the Mn-Fe-Pt compound MnFePt₆ (P4/mmm) (+0.5% uniaxial strain along [110]) was studied in r2SCAN meta-GGA, where its volume equals 14.9 Å³/atom.